Calculated properties

Cd6TeSSe4 (space group Cm, no. 8) / PET-MAD-S 1.6 (machine-learned potential) / transverse speed of sound in a polycrystal: 1.571 km/s / elastic Debye temperature: 171.2 K